DFT results

compound; space group; case; method; calculated bandgap energy [eV]
SnPb2S2Te; P-3m1; at a pressure of 2 GPa; DFT-HSE06; 0.45